First-principles data

With r2SCAN with HSE06's shift, we obtain for amorphous Sb15Se51S34 an index of refraction (n) for 1550 nm light of 2.520.

Calculations on amorphous Sb33Ge17Te50 with r2SCAN with HSE06's shift (remark: a learned potential made the glass) yield an index of refraction (n) for 1550 nm light of 5.088.